Simulation summary

GaMo₂C (C2/m, monoclinic) | DFT (r2SCAN) | minimum Mo–neighbor distance d_min: 2.093 angstrom
Mo₃Ta₄ (C2/m, monoclinic) | DFT (r2SCAN) | minimum Mo–neighbor distance d_min: 2.732 angstrom